DFT results

[BEEF-vdW] Y2RuF2 (I4/mmm), (100) slab, film thickness 7.0 Å (remark: doubtful: it includes the strain energy of another functional's geometry): surface energy σ = 1.10 J/m2
[r2SCAN+SOC] Cd4ZnSe2Te3 (Imm2), (010) slab, film thickness 8.8 Å (remark: doubtful: it includes the strain energy of another functional's geometry): surface energy σ = 0.30 J/m2
[rVV10] CaRh2Si2 (I4/mmm), (100) surface, 8.1 Å film: surface energy σ = 1.72 J/m2
[HISS] Ir2PdGa3 (P4/mmm), (110) slab, film thickness 8.2 Å (remark: doubtful: it includes the strain energy of another functional's geometry): surface energy σ = 1.73 J/m2
[PET-OMat-S (machine-learned potential)] La4AuBr5 (C2/m), (010) slab, film thickness 4.1 Å: surface energy σ = 0.43 J/m2
[DFT (PBEsol)] MgYbGa4 (P-6m2), (11-20) slab, film thickness 6.5 Å (remark: doubtful: the cells may differ in a second way, such as a distortion that only some of them made, so their differences needn't come from the stated change): surface energy σ = 1.01 J/m2
[MACE-MPA-0 (machine-learned potential)] Zr3GaN (Cmcm), (110) slab, film thickness 6.4 Å: surface energy σ = 1.86 J/m2
[DFT-LDA] Hf2ZrRhAu2Al3 (Amm2), (010) slab, film thickness 17.4 Å (remark: doubtful: it includes the strain energy of another functional's geometry): surface energy σ = 2.15 J/m2
[r2SCAN meta-GGA] Mg2GeSiO6 (P2_1/c), (010) slab, film thickness 5.0 Å: surface energy σ = 1.33 J/m2
[EAM (force field)] TiAl (Pmma), (010) slab, film thickness 9.7 Å: surface energy σ = 1.13 J/m2
[HSE06 hybrid DFT] CoPd2 (C2/m), (001) surface, 17.8 Å film (remark: doubtful: it includes the strain energy of another functional's geometry): surface energy σ = 1.00 J/m2
[PET-OMAD-S (machine-learned potential)] CsCl-type LaTl (Pm-3m), (110) surface, 8.3 Å film: surface energy σ = 0.61 J/m2